DFT results

F_ad on free-standing 1L 2H-MoS2 at ε_biax = −2% by DFT-HSE06 (remark: not checked against measurements) → neutral defect formation energy referenced to F2 gas -0.22 eV
Nb_W+C_S complex, two substituents on neighbouring sites, in isolated free-standing monolayer 2H-WS2 by DFT-HSE06 (remark: not checked against measurements) → formation energy when neutral (from bcc Nb, graphite, bcc W and α-S) 3.40 eV